Within ωB97X-D3(BJ), the gas-phase ligand exchange NbF5 + Al(CH3)2Cl → NbClF4 + Al(CH3)2F is found to have a Nb–F interatomic distance for the bond that reacts in the first reactant of 1.87 Å, a Nb–F Mayer bond order in the first reactant (reacting bond) of 0.93, a net charge on the Nb atom in reactant 1 by Hirshfeld partitioning of 1.16 e, an Al–Cl bond length (reacting bond, second reactant) of 2.11 Å, a Mayer bond order (MBO) of the reactive Al–Cl bond in the second reactant of 1.14 and a Hirshfeld charge on Al in the second reactant of 0.58 e.
the transition state of the gas-phase abstraction NbF5 + CH3 → NbF4 + CH3F (doublet path) was studied in ωB97X-D3(BJ), where its breaking niobium–fluorine bond distance equals 1.98 Å, its MBO of the breaking Nb–F bond equals 0.59, its forming C–F bond length equals 1.90 Å and its Mayer bond order of the developing carbon–fluorine bond equals 0.26.
Within ωB97X-D3(BJ), the transition state of the gas-phase protolysis NbF5 + CH3CH(CH3)OH → Nb(CH3CH(CH3)O)F4 + HF (singlet path) is found to have a breaking niobium–fluorine bond distance of 2.22 Å, a MBO of the breaking Nb–F bond of 0.40, a breaking hydrogen–oxygen bond distance of 1.31 Å, a MBO of the breaking H–O bond of 0.33, a forming Nb–O bond length of 2.00 Å and a Mayer bond order of the developing niobium–oxygen bond of 0.72.
the reactant complex (RC) of the silylation NbF₅(g) + SiH₂Cl₂(g) → Nb(SiHCl₂)F₄(g) + HF(g) (spin multiplicity 1) was studied in ωB97X-D3(BJ), where its interatomic distance R(Nb-F) for the bond cleaved during the reaction equals 1.88 Å, its MBO(Nb–F) for the bond broken during the reaction equals 0.85, its interatomic distance R(H-Si) for the bond cleaved during the reaction equals 1.47 Å, its MBO(H–Si) for the bond broken during the reaction equals 0.95, its d(Nb–Si) for the bond formed by the reaction equals 3.78 Å and its Mayer bond order for the niobium–silicon bond established in the course of the reaction equals 0.00.
gaseous NbFCl3⁺ (singlet, cation of: trichlorofluoroniobium) was studied in ωB97X-D3(BJ), where its Nb–F distance equals 1.796 Å, its distance from the niobium centre to a ligand chlorine atom equals 2.185 Å, its θ(Cl–Nb–Cl) equals 109 ° and its Cl–Nb–F interatomic angle equals 110 °.
the insertion reaction NbF₅ + SiH₂ → Nb(SiH₂F)F₄ in the gas phase was studied in ωB97X-D3(BJ), where its Nb–F distance in the product (broken bond) equals 3.57 Å, its MBO(Nb···F) for the cleaved bond in the product equals 0.00, its length of the new niobium–silicon bond in the reaction product equals 2.60 Å, its MBO of the newly formed Nb–Si bond in the product equals 0.96, its length of the new silicon–fluorine bond in the reaction product equals 1.60 Å and its MBO of the newly formed Si–F bond in the product equals 1.09.
Within ωB97X-D3(BJ), the post-reaction complex of the gas-phase protolysis NbF₅ + HCl → NbClF₄ + HF (spin multiplicity 1) is found to have an interatomic distance R(Nb-F) for the bond cleaved during the reaction of 2.39 Å, a MBO(Nb–F) for the bond broken during the reaction of 0.23, an interatomic distance R(H-Cl) for the bond cleaved during the reaction of 2.44 Å, a MBO(H–Cl) for the bond broken during the reaction of 0.04, a d(Nb–Cl) for the bond formed by the reaction of 2.35 Å and a Mayer bond order for the niobium–chlorine bond established in the course of the reaction of 0.97.
gaseous NbFCl2 (name: dichlorofluoroniobium) was studied in ωB97X-D3(BJ), where its Nb–F distance equals 1.847 Å, its distance from the niobium centre to a ligand chlorine atom equals 2.292 Å, its θ(Cl–Nb–Cl) equals 111 °, its minimum Cl-Nb-F angle equals 124 ° and its widest angle at niobium between Nb–Cl and Nb–F bonds equals 125 °.
the pre-reaction complex of the gas-phase ligand exchange NbF₅ + SiH(CH₃)₃ → NbHF₄ + SiF(CH₃)₃ (spin multiplicity 1) was studied in ωB97X-D3(BJ), where its interatomic distance R(Nb-F) for the bond cleaved during the reaction equals 1.88 Å, its MBO(Nb–F) for the bond broken during the reaction equals 0.89, its interatomic distance R(Si-H) for the bond cleaved during the reaction equals 1.52 Å, its MBO(Si–H) for the bond broken during the reaction equals 0.64, its d(Nb–H) for the bond formed by the reaction equals 2.07 Å and its Mayer bond order for the niobium–hydrogen bond established in the course of the reaction equals 0.29.